Computed values

Formula  Symmetry  System  Theory  Remark  Isotropic part of the zinc-67 hyperfine coupling [MHz]  b(⁶⁷Zn) (hyperfine convention A∥ = a + 2b) [MHz]
zinc oxide (ZnO)  -  Al replacing Zn next to a Zn vacancy defect, charge 0, spin 1/2, about C1 symmetry, nucleus: Zn with 4 O at 1.94 to 2.00 Å, 2.0 Å from the atom with the most spin  r2SCAN on HSE06 geometries  the isotropic part lacks core polarization  -19.3  -2.23
IGZO (InGaZnO$_4$)  P2/m  Zn on the Ga site next to Zn on the Ga site, Ga and Zn ordered in rows, charge 0, spin 1, about C2h symmetry, nucleus: Zn with 4 O at 1.93 to 2.01 Å, part of the defect, 2.01 Å from the atom with the most spin, mean of 2 alike  HSE06 hybrid DFT  the isotropic part lacks core polarization  -20.3  1.95